1. Re9Ir (Amm2): DFT (r2SCAN) formation energy -0.08 eV per atom
2. LiCr(TeO3)2 (No. 143): r²SCAN+U (remark: the magnetic order is undecided) largest atomic moment 2.42 μB, magnetisation 0.09 T, lead of parallel spins over the best other order -1 meV per magnetic atom
3. BiMgVO5 (P21/c): hybrid DFT (HSE06) computed least direct gap 4.52 eV, density 5.41 g/cm³, energy above competing phases -21 meV/atom; vs expt.: density 5.455 g/cm³ (powder, calculated from X-ray cell, X-ray diffraction)
4. NaCa2Mg2V3O12 (No. 142): hybrid DFT (HSE06) volume 11.9 Å³ per atom